{"formula": "BaTiPb2O6", "sg": "P4mm", "xc": "PBEsol0", "softest optical mode frequency at q = 0 (negative if unstable) [cm⁻¹]": -68.07}
{"formula": "stannite Cu2ZnSiS4", "sg": "I-42m", "xc": "DFT (PBEsol)", "softest optical mode frequency at q = 0 (negative if unstable) [cm⁻¹]": 82.31}
{"formula": "Al3InS6", "sg": "R3", "case": "on the lattice of Sc3InS6", "xc": "DFT (PBEsol)", "softest optical mode frequency at q = 0 (negative if unstable) [cm⁻¹]": 84.65}
{"formula": "magnesium orthogermanate", "sg": "Imma", "case": "+1% uniaxial strain along [001]", "xc": "DFT (r2SCAN)", "softest optical mode frequency at q = 0 (negative if unstable) [cm⁻¹]": 159.3}